When the (11-2) face of triclinic Ni₇PtSi₈ (nickel platinum silicide) [P-1] (ISPIN = 1) is calculated with r²SCAN+rVV10, the work function is 5.22 eV.
We ran DFT-r2SCAN on cubic Mg₄Al₆O₁₃ (magnesium aluminum oxide) [I-43m] and found that its volume is 12.4 Å³ per atom.
We ran the study of a defect (r²SCAN+rVV10, against HSE06's band edges) on an interstitial C atom in monoclinic SbAs₃Te₆ [P2₁/m] and found that its defect's formation energy in mid-gap, under the growth that favours it is 3.37 eV and its interstitial's formation energy in mid-gap, from its element is 3.37 eV.
When orthorhombic Cu₂HgIn₂S₅ (copper mercury indium sulfide) [C222₁] is calculated with HSE06+D3, the net moment is 0.00 μB per atom.
When the (10-110) face of rhombohedral Ti₂Ta₂NbC₅ (titanium tantalum niobium carbide) [R3m] (slab: large) is calculated with RPBE, the adsorption energy of H by RPBE is -0.19 eV, the adsorption energy of Cl by RPBE is -1.23 eV and the adsorption energy of H less that of Cl by RPBE is 1.04 eV.
We ran DFT-r2SCAN on an interstitial He atom in orthorhombic BiInO₄ (bismuth indium oxide) [Cmmm] and found that its binding energy of one added He atom is -1.14 eV, its volume that one added He atom takes up is 1.8 Å³ and its change of the cell's net moment with one He atom added is 0.00 μB.
When monoclinic MoMn₂P₁₂ (molybdenum manganese phosphide) [C2/c] is calculated with the study of doping limits (r²SCAN, against HSE06's band edges), the n-type doping limit below the conduction-band bottom is -1.14 eV and the p-type doping limit above the valence-band top is -0.36 eV.
We ran DFT-r2SCAN on the (20-25) surface of Ca2Al3Ge [R-3m] and found that its work function is 3.26 eV.
We ran HSE06 (on a learned potential's structures, which DFT didn't relax again where its forces were small, with any size correction from that potential's own relaxations, and in HSE06's lattice) on orthorhombic CaMn₂O₄ (calcium manganese oxide) [Pbcm] and found that its migration barrier for interstitial H along the easiest path, by HSE06 is 0.777 eV.
When orthorhombic Sr₄CN₄ [Pnma] is calculated with DFT-r2SCAN, the shear modulus is 21 GPa and the Young's modulus is 55 GPa.
We ran r²SCAN+rVV10 on defect chalcopyrite In₂ZnSe₄ and found that its density is 5.41 g/cm³, its energy above competing phases is -19 meV/atom and its cohesive energy is 3.28 eV/atom. Experiment gives it a density of 5.44 g/cm³ (defect chalcopyrite).
When orthorhombic LiNiCoO₄ (lithium nickel cobalt oxide) [Imma] is calculated with DFT-r2SCAN, the net moment is 0.00 μB per atom.
When monoclinic InSeS [P2₁/c] is calculated with a fit to the RPA's screening (on r²SCAN's bands), the inverse range of the screening is 1.20 Å⁻¹.
We ran RPA on RPBE's orbitals, for r²SCAN's lowest face on cubic intermetallic HoZrAl₄ [F-43m] and found that its surface energy by the RPA is 1.57 J/m².
We ran DFT-HSE06 on HP3-SiS₂ and found that its net moment is 0.00 μB per atom.
When tetragonal HoAgTe₂ (holmium silver telluride) [P-42₁m] is calculated with DFT-r2SCAN, the bulk modulus is 47 GPa.